First-principles data

compound  space group  method  bulk modulus [GPa]  experimental value
CuV3O8  P-1  r²SCAN  58  -
D03 Fe3Ni  -  r²SCAN  187  -
Ag4In  I4/m  r²SCAN  94  -
Sr2Zn(BO3)2  C2/m  r²SCAN  108  -
BaNiZrS3  Cmcm  r²SCAN  78  -
La3ZnGaSe7  P63  r²SCAN+rVV10  53  -
V2O3  P1  r²SCAN+U  218  V2O3 (α-Al2O3 type (trigonal), R-3c): bulk modulus 170.4 GPa (single crystal, 298 K, adiabatic, Hill average, ultrasonic pulse)
Li2PbTa2O7  I4/mmm  r²SCAN  120  -
CuZn3Al12  P4/mmm  r²SCAN  93  -
ZrBi  Cmcm  r²SCAN  89  -
MoN  Pnma  r²SCAN  350  MoN (δ, hexagonal): bulk modulus 345 GPa
Ni2Rh2AsP  P4mm  r²SCAN  219  -
TaNbCAs  P-6m2  r²SCAN  224  -
Cu2MnGaS4  I-42m  r²SCAN  78  -
Rh12Ir3Pt  P4/mmm  r²SCAN  300  -
LaIrCuAl5  Imm2  r²SCAN  102  -
TiTa2Sb  Ama2  r²SCAN  172  -
Er2Mn12P7  P-6  r²SCAN  89  -
CaSc4Zn5  P4/mmm  r²SCAN  70  -
AgIn(BF4)2  P-3  r²SCAN  12  -
SrSb3  C2/m  r²SCAN+rVV10  34  -
Ca5Au4Zn  P4/mmm  r²SCAN  51  -
GaSiO3  P-31m  r²SCAN  159  -
La2MgAg4Zn3  P-4m2  r²SCAN  69  -